a-SiO2 with 4.1 surface OH sites per nm², band of the bend of OH bonded to Si (the highest in wavenumber of 3 such; one mode per cell) at the reacting site after the step O-H* + O-MoOCl3* → (O)2MoOCl2* + HCl (earlier: MoOCl4 binds at O-H and loses Cl as HCl), lateral cell size 1.5 nm²; GGA-PBEsol (remark: not checked against measurements; one small patch, and a learned potential made the glass; another conformer than in r2SCAN+rVV10; the product may have lower forms; rough, from few k-points); I_IR per cell (in-plane, x + y): 180 km/mol